LDA run on Cd4Zn2Te3S3 (space group C2) finished: alloy formation enthalpy from the C2 parent compounds Cd2ZnTe3 and Cd2ZnS3 = 44.27 meV per atom